The reaction C5H4N* + H2 → pyridine + H* at a full inhibitor layer of pyridine (bound by pyridine → C5H4N* + ½ H2; 4.6 per nm²) on bare Mo(110) (1.54 nm² cell) was studied in rev-vdW-DF2//r2SCAN+rVV10 (remark: r2SCAN+rVV10 missed its lab check on layers' densities and losses), where its reaction energy (from the separated reactants to the adsorbed products) equals 0.45 eV, its reaction energy (from the separated reactants to the separated products) equals 0.82 eV and its desorption energy of the gaseous product equals 0.37 eV.
Within r2SCAN+rVV10, the reaction Ru(PhEt)* + H2 → RuH(PhEt)* + H* (with that H on an atom that held the fragment) on amorphous MoO3 with 4.1 OH per nm² (a model of molybdenum's native oxide), carrying the product of Ru(PhEt)(Et-chd) → Ru(PhEt)* + Et-chd (simulation cell cross-section 1.46 nm²) (remark: not checked against measurements; a lower path may exist; a structure isn't fully relaxed; from a constrained structure, not a true saddle; includes a rearrangement of the surface; its electronic state is in doubt; one patch of a glass that a learned potential made; the precursor's own reaction is doubtful) is found to have an activation barrier (from the adsorbed state) of 1.05 eV.
The reaction [C5H14NSi]* + NiCp2 → C5H5* + [C5H14NSi]Ni(C5H5)* (NiCp2 = bis(cyclopentadienyl)nickel) at a full inhibitor layer of (dimethylamino)trimethylsilane (bound by SiMe3(NMe2) → SiC5H14N* + ½ H2; 1.9 per nm²) on pristine Ru(0001) (surface cell area 1.57 nm², p = 10 Pa) was studied in transition-state theory on r2SCAN+rVV10 (remark: not checked against measurements; from a constrained structure, not a true saddle; the final products' energy is unknown; with estimated vibrations), where its log10 of the net rate per site in s⁻¹, ignoring competing reactions (150 °C) equals -33.6, its log10 of the net rate per site in s⁻¹, ignoring competing reactions (250 °C) equals -27.7 and its log10 of the net rate per site in s⁻¹, ignoring competing reactions (350 °C) equals -23.6.
The reaction NH2* + ethanedithiol → C2H5S2* + NH3 (ethanedithiol = 1,2-ethanedithiol) on amorphous Si3N4 with 4.3 NH2 and 4.3 NH per nm² (1.16 nm² cell) was studied in optB88-vdW//r2SCAN+rVV10 (remark: not checked against measurements; its edge-sharing tetrahedra may be unusually reactive; one patch of a glass that a learned potential made; the slab has a lower form), where its reaction energy (from the separated reactants to the adsorbed products) equals -0.83 eV and its desorption energy of the gaseous product equals 0.54 eV.
Within r2SCAN+rVV10, the reaction MoO2Cl2 → MoO2Cl* + Cl* at a full inhibitor layer of 2,2,6,6-tetramethyl-3,5-heptanedione (enol) (bound by Hthd → C11H19O2* + ½ H2; 1.7 per nm²) on TiN (100), bare (simulation cell cross-section 1.78 nm²) (remark: its electronic state is in doubt) is found to have a Bader charge of the reacting Ti atom at the transition state of 1.78 e, a Bader charge of the reacting Mo atom at the transition state of 1.67 e and a Bader charge of the reacting Cl atom at the transition state of -0.68 e.
H2O adsorbed on a full inhibitor layer of ethanol (bound by EtOH → C2H5O* + ½ H2; 4.2 per nm²) on pristine Pt(111) (surface cell area 1.67 nm², p = 10 Pa) was studied in transition-state theory on optB88-vdW//r2SCAN+rVV10 (remark: r2SCAN+rVV10 missed its lab check on layers' densities and losses), where its log10 of the equilibrium fractional coverage by the intact molecule, ignoring reactions (250 °C) equals -5.9.
The reaction O-H* + Hf(NEtMe)4 → O-Hf(NEtMe)3* + HNEtMe (Hf(NEtMe)4 = tetrakis(ethylmethylamido)hafnium) at a full inhibitor layer of aniline (bound by aniline + OH* → C6H6N* + H2O; 4.2 per nm²), less one molecule per cell, on amorphous HfO2 with 6.7 OH per nm² (1.19 nm² cell, gas at 10 Pa) was studied in transition-state theory on ωB97M-V//r2SCAN+rVV10 (remark: not checked against measurements; a surface atom is drawn up, over an unknown barrier; an unconfirmed saddle; crowded by its periodic images; one patch of a glass that a learned potential made; with estimated vibrations), where its log10 of the net rate per site in s⁻¹, ignoring competing reactions (150 °C) equals -8.3, its log10 of the net rate per site in s⁻¹, ignoring competing reactions (250 °C) equals -7.6 and its log10 of the net rate per site in s⁻¹, ignoring competing reactions (350 °C) equals -7.1.
The reaction [C5H4N]* + Mo(cht)(CO)3 → [C5H4N]Mo(cht)(CO)2* + CO (Mo(cht)(CO)3 = tricarbonyl(cycloheptatriene)molybdenum) at a full inhibitor layer of pyridine (bound by pyridine → C5H4N* + ½ H2; 4.7 per nm²) on pristine W(110) (surface cell area 1.48 nm², p = 10 Pa) was studied in transition-state theory on r2SCAN+rVV10 (remark: not checked against measurements; a higher saddle may lie on the way; a spectator ligand has slipped on or left its metal; an unconfirmed saddle; with estimated vibrations), where its log10 of the net rate per site in s⁻¹, ignoring competing reactions (150 °C) equals -26.7, its log10 of the net rate per site in s⁻¹, ignoring competing reactions (250 °C) equals -22.5 and its log10 of the net rate per site in s⁻¹, ignoring competing reactions (350 °C) equals -19.6.
The reaction Ru(EtCp)* + H2 → RuH(EtCp)* + H* (with that H on an atom that held the fragment) on Cu2O(100) with 5.6 bridging OH per nm² (a model of copper's native oxide), carrying the product of O-H* + Ru(EtCp)(dmpd) → O-Ru(EtCp)* + Hdmpd (1.43 nm² cell, gas at 10 Pa) was studied in transition-state theory on HSE06-D3(BJ)//r2SCAN+rVV10 (remark: not checked against measurements; its electronic state is in doubt; the precursor's own reaction is doubtful; the product can fall back, so it assumes a further step that takes 1 s), where its log10 of the net rate per site in s⁻¹, ignoring competing reactions (150 °C) equals -8.3, its log10 of the net rate per site in s⁻¹, ignoring competing reactions (250 °C) equals -8.7, its log10 of the net rate per site in s⁻¹, ignoring competing reactions (350 °C) equals -8.9 and its log10 of the net rate per site in s⁻¹, ignoring competing reactions (450 °C) equals -9.1.
Within transition-state theory on HSE06-D3(BJ)//r2SCAN+rVV10, the reaction C2F3O2* + H2O → CF3COOH + OH* at a full inhibitor layer of CF3COOH (bound by CF3COOH + OH* → C2O2F3* + H2O; 3.4 per nm²) on a-SiO₂ (4.1 OH/nm²) (surface cell area 1.45 nm², p = 10 Pa) (remark: r2SCAN+rVV10 missed its lab check on layers' densities and losses; an unconfirmed saddle; one patch of a glass that a learned potential made; the slab has a lower form; with estimated vibrations) is found to have a Arrhenius activation energy of the reaction from the adsorbed state (250 °C) of 0.82 eV, a log10 of the rate constant of the reaction from the adsorbed state in s⁻¹ (250 °C) of 6.8, a log10 of the reverse rate constant in s⁻¹ (250 °C) of 7.5 and a log10 of the reaction probability per collision (250 °C) of -5.2.
Within transition-state theory on optB88-vdW//r2SCAN+rVV10, the reaction Mo(cht)(CO)3 → Mo(cht)(CO)2* + CO (Mo(cht)(CO)3 = tricarbonyl(cycloheptatriene)molybdenum) on hydroxylated m-ZrO₂(1̄11), bridging OH coverage 4.5 nm⁻² (surface cell area 1.33 nm², p = 10 Pa) (remark: r2SCAN+rVV10 missed its lab check on sticking probabilities; a lower, reacted state exists; the saddle may be that of another motion; with estimated vibrations) is found to have a log10 of the reverse rate constant in s⁻¹ (250 °C) of 2.3 and a log10 of the reaction probability per collision (250 °C) of -14.1.
The reaction O-H* + Ru(dmbd)(CO)3 → O-Ru(CO)3(dmbd·H)* (Ru(dmbd)(CO)3 = tricarbonyl(2,3-dimethylbutadiene)ruthenium) on 4H-SiC(0001) with 1 ML of OH (one atop each surface Si) (surface cell area 0.98 nm², p = 10 Pa) was studied in transition-state theory on HSE06-D3(BJ)//r2SCAN+rVV10 (remark: r2SCAN+rVV10 missed its lab check on sticking probabilities; on the hexagonally stacked one of this polytype's two terraces; with estimated vibrations), where its log10 of the rate constant of the reaction from the adsorbed state in s⁻¹ (250 °C) equals -9.3.
Within transition-state theory on rev-vdW-DF2//r2SCAN+rVV10, the reaction [C5H14NSi]* + Ru(EtCp)2 → EtCp* + [C5H14NSi]Ru(EtCp)* (Ru(EtCp)2 = bis(ethylcyclopentadienyl)ruthenium) at a full inhibitor layer of (dimethylamino)trimethylsilane (bound by SiMe3(NMe2) → SiC5H14N* + ½ H2; 2.0 per nm²) on pristine Rh(111) (surface cell area 0.99 nm², p = 10 Pa) (remark: not checked against measurements; crowded by its periodic images; from a constrained structure, not a true saddle; its electronic state is in doubt; r2SCAN+rVV10's magnetism here may be an artefact; the final products' energy is unknown; with estimated vibrations) is found to have a log10 of the net rate per site in s⁻¹, ignoring competing reactions (150 °C) of -63.3, a log10 of the net rate per site in s⁻¹, ignoring competing reactions (250 °C) of -51.4 and a log10 of the net rate per site in s⁻¹, ignoring competing reactions (350 °C) of -43.4.
Within transition-state theory on rev-vdW-DF2//r2SCAN+rVV10, H2O adsorbed on a full inhibitor layer of 3-hexyne (bound by hexyne + H* → C6H11*; 2.8 per nm²) on wz-CoO(0001) with 5.7 bridging OH nm⁻², as a model of the native oxide on cobalt (surface cell area 1.40 nm², p = 10 Pa) (remark: r2SCAN+rVV10 missed its lab check on layers' densities and losses; includes a rearrangement of the surface; this method nearly closes the oxide's gap) is found to have a log10 of the equilibrium fractional coverage by the intact molecule, ignoring reactions (250 °C) of -6.4.
The reaction O-[C3H9Si]* + HfCl4 → O-HfCl3* + [C3H9Si]Cl at a full inhibitor layer of (dimethylamino)trimethylsilane (bound by SiMe3(NMe2) + H* → SiC3H9* + C2H7N; 2.3 per nm²), less one molecule per cell, on hydroxylated rutile SnO₂(110) surface, terminal OH density 4.7 nm⁻² and bridging OH density 4.7 nm⁻² (simulation cell cross-section 1.29 nm²) was studied in HSE06-D3(BJ)//r2SCAN+rVV10 (remark: not checked against measurements; from a constrained structure, not a true saddle; sensitive to the slab's thickness), where its transition-state energy (relative to the separated reactants) equals 0.45 eV and its activation barrier (from the adsorbed state) equals 2.52 eV.
Within rev-vdW-DF2//r2SCAN+rVV10, the reaction Ir(MeCp)(chd) → C12H14Ir* + H* (by C-H scission; Ir(MeCp)(chd) = (1,3-cyclohexadiene)(methylcyclopentadienyl)iridium) at a full inhibitor layer of aniline (bound by aniline → C6H6N* + ½ H2; 5.4 per nm²) on pristine Cu(111) (simulation cell cross-section 1.48 nm²) (remark: not checked against measurements; a surface atom is drawn up, over an unknown barrier; from a constrained structure, not a true saddle) is found to have a transition-state energy (relative to the separated reactants) of 2.46 eV, an activation barrier (from the adsorbed state) of 2.91 eV and a shift of the transition-state energy by the inhibitor (inhibited less uninhibited surface, each at its best site) of 1.98 eV.
The reaction HfCp(NMe2)3 → Hf(C5H5)(NMe2)2* + NMe2* (with further changes of bonds; HfCp(NMe2)3 = (cyclopentadienyl)tris(dimethylamido)hafnium) on a-InGaZnO₄ (6.9 OH/nm²) (simulation cell cross-section 1.16 nm²) was studied in r2SCAN+rVV10 (remark: crowded by its periodic images; one patch of a glass that a learned potential made; the slab has a lower form), where its Bader charge of the reacting O atom at the transition state equals -1.29 e, its Bader charge of the reacting Ga atom at the transition state equals 1.92 e, its Bader charge of the reacting Hf atom at the transition state equals 2.38 e and its Bader charge of the reacting N atom at the transition state equals -1.20 e.
Within optB88-vdW//r2SCAN+rVV10, MoCl5 adsorbed on a full inhibitor layer of (dimethylamino)trimethylsilane (bound by SiMe3(NMe2) → SiC5H14N* + H*; 2.7 per nm²) on bare CoSi2(111), ending in a Si-Co-Si trilayer (1.10 nm² cell) (remark: not checked against measurements; the adsorbed precursor is ionized, so this holds only at about one per cell) is found to have a molecular adsorption energy (negative if bound) of -1.27 eV.
The reaction Si3H8 → SiH(SiH3)2* + H* on bare Si0.5Ge0.5(100), with buckled dimers (p(2×2)) (1.22 nm² cell) was studied in rev-vdW-DF2//r2SCAN+rVV10 (remark: r2SCAN+rVV10 missed its lab check on barriers; a lower path may exist; one random arrangement of the alloy), where its activation barrier (from the adsorbed state) equals 0.34 eV and its transition-state energy (relative to the separated reactants) equals -0.37 eV.
The reaction Ru(EtCp)* + H2 → RuH* + EtCpH on amorphous Ta₂O₅ (4.7 OH per nm²) after chemisorption of (ethylcyclopentadienyl)(dimethylpentadienyl)ruthenium as O-Ru(EtCp)* at O-H* sites with release of Hdmpd (surface cell area 1.27 nm², p = 10 Pa) was studied in transition-state theory on ωB97M-V//r2SCAN+rVV10 (remark: not checked against measurements; a bond of the adsorbed molecule is much longer than in the gas; from a constrained structure, not a true saddle; one patch of a glass that a learned potential made; the precursor's own reaction is doubtful; the slab has a lower form; with estimated vibrations), where its log10 of the rate constant of the reaction from the adsorbed state in s⁻¹ (250 °C) equals 4.2.
Dimethylbis(methylcyclopentadienyl)hafnium adsorbed on Ru(0001) surface covered by disordered RuO₂ with 3.8 OH/nm² (Ru native-oxide model) (simulation cell cross-section 1.57 nm²) was studied in transition-state theory on r2SCAN+rVV10 (remark: not checked against measurements; one patch of a glass that a learned potential made), where its Arrhenius activation energy of molecular desorption (250 °C) equals 1.38 eV, its log10 of the prefactor of molecular desorption in s⁻¹ (250 °C) equals 19.6, its log10 of the rate constant of molecular desorption in s⁻¹ (150 °C) equals 3.1, its log10 of the rate constant of molecular desorption in s⁻¹ (250 °C) equals 6.3, its log10 of the rate constant of molecular desorption in s⁻¹ (350 °C) equals 8.4 and its log10 of the rate constant of molecular desorption in s⁻¹ (450 °C) equals 9.9.
Within transition-state theory on r2SCAN+rVV10, the reaction Ru(tmm)(CO)3 → Ru(tmm)(CO)2* + CO (Ru(tmm)(CO)3 = tricarbonyl(trimethylenemethane)ruthenium) at a full inhibitor layer of (dimethylamino)trimethylsilane (bound by SiMe3(NMe2) + H* → SiC3H9* + C2H7N; 3.4 per nm²) on (OH + H)/Si(100)-(2×1) (1 OH and 1 H per dimer, all OH on the same side of the row) (surface cell area 1.18 nm², p = 10 Pa) (remark: not checked against measurements; a surface atom is drawn up, over an unknown barrier; from a constrained structure, not a true saddle; its electronic state is in doubt; other bonds change too; the final products' energy is unknown; with estimated vibrations) is found to have a log10 of the net rate per site in s⁻¹, ignoring competing reactions (150 °C) of -65.6, a log10 of the net rate per site in s⁻¹, ignoring competing reactions (250 °C) of -53.2 and a log10 of the net rate per site in s⁻¹, ignoring competing reactions (350 °C) of -44.7.
The reaction Ru(C5H5)* + H2 → RuH(C5H5)* + H* (with that H on an atom that held the fragment) on amorphous WO3 with 4.1 OH per nm² (a model of tungsten's native oxide), carrying the product of O-H* + RuCp2 → O-Ru(C5H5)* + CpH (simulation cell cross-section 1.46 nm²) was studied in r2SCAN+rVV10 (remark: one patch of a glass that a learned potential made; the precursor's own reaction is doubtful), where its H-O distance at the transition state (a bond that the reaction forms) equals 1.10 Å, its Ru-H distance at the transition state (a bond that the reaction forms) equals 1.68 Å, its H-H distance at the transition state (a bond that the reaction breaks) equals 1.29 Å and its lower bound on the transition state's imaginary frequency equals 765 cm-1.
Within transition-state theory on r2SCAN+rVV10, the reaction [C8H11O2Si]* + Mo(CO)6 → [C8H11O2Si]Mo(CO)5* + CO at a full inhibitor layer of trimethoxy(phenyl)silane (bound by SiPh(OMe)3 + H* → SiC8H11O2* + CH4O; 1.8 per nm²), less one molecule per cell, on a-Al₂O₃ (7.2 OH/nm²) (surface cell area 1.11 nm², p = 10 Pa) (remark: not checked against measurements; one patch of a glass that a learned potential made; the slab has a lower form; with estimated vibrations) is found to have a log10 of the net rate per site in s⁻¹, ignoring competing reactions (150 °C) of -8.7, a log10 of the net rate per site in s⁻¹, ignoring competing reactions (250 °C) of -7.1 and a log10 of the net rate per site in s⁻¹, ignoring competing reactions (350 °C) of -6.1.